compound  symmetry  case  theory  remark  E_form [eV]
orthorhombic Ag14GaGe  Amm2  neutral vacant Ag site (site 7 of 7), 32 atoms per supercell, pure elements as reference  DFT (PBEsol)  -  0.86
rhombohedral ScZn2BiO6  R3  neutral vacant O site (site 2 of 2), 40 atoms per supercell, pure elements as reference  vdW-DF-C09  doubtful: it includes the strain energy of another functional's geometry  2.65
Mn6Ge2P  P-62m  neutral Mn-on-Ge antisite, 27-atom cell, from the pure elements  r2SCAN+rVV10  doubtful: it includes the strain energy of another functional's geometry  2.45
Ge9Si7  Cm  neutral Ge vacancy (site 4 of 9), 48-atom cell, Si-rich  DFT (r2SCAN)  -  3.44